Task: estimate the PBEsol result for Fe2Mn5(001) (C2/c, #15) (slab thickness = 6.2 Å) (remark: doubtful).
Answer: surface energy γ 3.66 J m-2

Task: estimate the PBEsol result for Ba3Pd2Ga2 (Immm).
Answer: E_form -0.52 eV atom⁻¹

Q: What does SOGGA give for the (001) surface of Cu2InSn (Pmmn) (7.1 Å film) (remark: doubtful)?
A: The electronic density of states near the Fermi level (within about 0.2 eV) is 0.382 states/eV per atom.

Q: What does PET-MAD-S 1.6 (machine-learned potential) give for B19 IrW?
A: The E_form is -0.30 eV atom⁻¹.

Task: estimate the HSE06 result for the (100) surface of Mg3Ge2 (P43212) (10.6 Å film).
Answer: E_vac − EF 3.82 eV

Q: What does MACE-MPA-0 (machine-learned potential) give for the (100) surface of YVGe (P4/nmm) (9.6 Å film)?
A: The surface energy γ is 1.38 J m-2.

Q: What does LDA give for HfTiCr4 (F-43m)?
A: The electronic density of states near the Fermi level (within about 0.4 eV) is 0.747 states/eV per atom.

Q: What does PBEsol+D3 give for a nanosheet of InSbSe (Pm, #6) (1 ML) (remark: doubtful)?
A: The electron affinity χ is 3.82 eV.